formula & space group & system & method & remark & ΔE$_{f}$ [eV atom⁻¹] \\
\hline
MgNb2Rh3 & P4/mmm & - & vdW-DF3-opt2 & doubtful: it includes the strain energy of another functional's geometry & -0.47 \\
ordered Sn$_{0.5}$Si$_{0.25}$Ge$_{0.25}$ & #186 & - & SCAN & doubtful: it includes the strain energy of another functional's geometry & 0.10 \\
La$_{4}$PdPS$_{2}$ & #10 & - & DFT-r2SCAN & - & -1.84 \\
spinel Mg$_{2}$VO$_{4}$ & - & - & optB88-vdW & doubtful: it includes the strain energy of another functional's geometry & -2.89 \\
YTaN$_{2}$O & #46 & - & MACE-MPA-0 (machine-learned potential) & - & -1.98 \\
NbPtGe & #62 & - & MACE-MPA-0 (machine-learned potential) & - & -0.57 \\
TiAlBr$_{5}$Cl & #1 & - & DFT-r2SCAN & - & -1.42 \\
Zr3N2 & Immm & - & DFT-PBEsol & - & -1.61 \\
Sr2MgZn & R3m & - & WC & doubtful: it includes the strain energy of another functional's geometry & 0.03 \\
Nb3W6Ta2Mo & Immm & - & DFT-PBEsol & - & -0.08 \\
Rb$_{3}$K$_{2}$CuAs$_{2}$ & #166 & - & PET-OMat-S (machine-learned potential) & - & -0.31 \\
Fe8Ga & I4/mmm & - & DFT-PBEsol & - & -0.04 \\
NaMoO$_{3}$F & #11 & - & MS2 & doubtful: it includes the strain energy of another functional's geometry & -2.27 \\
In5Ga2N7 & I-4m2 & - & DFT (LDA) & doubtful: it includes the strain energy of another functional's geometry & -0.47 \\
CuGeO$_{3}$ & #14 & - & DFT-PBEsol & - & -1.18 \\
kesterite Cu$_{2}$ZnGeTe$_{4}$ & - & - & PET-MAD-S 1.6 (machine-learned potential) & - & -0.24 \\
SrRh$_{2}$Sn$_{2}$ & #139 & - & DFT (LDA) & doubtful: it includes the strain energy of another functional's geometry & -0.59 \\
ordered Mg$_{0.5}$Zn$_{0.5}$La & #123 & - & DFT-r2SCAN & - & -0.23 \\
FeCo5Ga4 & P4/mmm & - & DFT-r2SCAN & doubtful & -0.21 \\
Sn$_{3}$TeSe$_{8}$ & #166 & 2D slab, 1 layer thick & DFT-r2SCAN & doubtful: it includes the strain energy of another functional's geometry & -0.29 \\
ScMoO$_{2}$ & #166 & - & DFT-PBEsol & - & -2.17 \\
Hf$_{3}$TiCr$_{2}$Si$_{4}$ & #38 & - & SevenNet-0 (machine-learned potential) & - & -0.68 \\
Ba2CuF6 & Cmce & - & DFT-PBEsol & - & -3.11 \\
In$_{3}$AlP$_{2}$Sb$_{2}$ & #38 & - & WC & doubtful: it includes the strain energy of another functional's geometry & -0.13 \\
L10 VPt & - & - & r²SCAN+SOC & - & -0.61 \\
FrLiAg$_{2}$S$_{2}$ & #12 & - & DFT-PBEsol & - & -0.62 \\
ZrTi3Te8 & R-3m & - & HSE06+D3(BJ) & doubtful: it includes the strain energy of another functional's geometry & -0.82 \\
FrLiHgSe2 & I-4m2 & - & DFT-r2SCAN & - & -1.03 \\
Y$_{6}$In$_{2}$N & #225 & - & DFT-PBEsol & - & -0.73 \\
Hf$_{2}$IrSi$_{2}$ & #127 & - & PET-MAD-S 1.6 (machine-learned potential) & - & -1.03 \\
YNi$_{2}$Cu$_{4}$ & #139 & - & MACE-MPA-0 (machine-learned potential) & - & -0.17 \\
KIrS$_{2}$ & #164 & - & optB88-vdW & doubtful: it includes the strain energy of another functional's geometry & -0.89 \\